{"formula": "thallium bismuth telluride", "sg": "R-3m", "case": "Tl_Bi center, Δμ at the growth limit of lowest defect ΔH_f", "xc": "r²SCAN+rVV10 with HSE06 band edges", "remark": "further charges may be stable", "E_form at the VBM (q = 0) [eV]": 0.61, "E_form at the VBM (q = -1) [eV]": 0.67, "E_form at the VBM (q = -2) [eV]": 0.73}
{"formula": "epsilon-silver vanadium oxide", "sg": "C2/m", "case": "v_O center, Wyckoff 4i, x = 0.18, y = 0, z = 0.02, at equilibrium with the decomposition phases", "xc": "r²SCAN with HSE06 band edges", "remark": "further charges may be stable", "E_form at the VBM (q = +2) [eV]": -1.50, "E_form at the VBM (q = +1) [eV]": -0.01}